Fe2Pd3Zn [P4/mmm] by r2SCAN+rVV10 → density of states within about 0.2 eV of the Fermi level 0.489 states/eV per atom, spin polarisation near the Fermi level -54.53 %, largest spin moment on one atom 3.313 μB
RbK3N4F2 [Cm], at 10 GPa by DFT (LDA) → density of states within about 0.2 eV of the Fermi level 0.331 states/eV per atom
Mo₂H [C2/m] by r2SCAN+SOC → density of states within about 0.2 eV of the Fermi level 0.674 states/eV per atom, mean Fermi velocity 5.229 10⁵ m/s
B2 ZrCo by DFT (r2SCAN) (remark: not the ground state) → density of states within about 0.2 eV of the Fermi level 0.540 states/eV per atom, mean Fermi velocity 5.314 10⁵ m/s, spin polarisation near the Fermi level 57.37 %, largest spin moment on one atom 1.479 μB
Ti₃Zn [Pm3̄n] by DFT-PBEsol → density of states within about 0.2 eV of the Fermi level 1.013 states/eV per atom, shear modulus (Hill average) 71.09 GPa, Young's modulus (Hill average) 178.8 GPa, elastic constant C11 238.6 GPa, elastic constant C12 65.26 GPa, elastic constant C44 62.25 GPa
Al5PN2Sb2 [Imm2] by DFT (LDA) → density of states within about 0.2 eV of the Fermi level 0.290 states/eV per atom
InBiS₂ [P2/c] by MS-B86bl → density of states within about 0.2 eV of the Fermi level 0.132 states/eV per atom
BaPdAg2 [R-3m] by DFT (r2SCAN) → density of states within about 0.2 eV of the Fermi level 0.446 states/eV per atom, mean Fermi velocity 6.030 10⁵ m/s, Drude plasma energy (mean over directions) 4.517 eV, Drude plasma energy (in the basal plane) 5.102 eV, Drude plasma energy (along c) 3.025 eV, resistivity times mean free path, ρλ (mean over directions) 17.82 10⁻¹⁶ Ω m²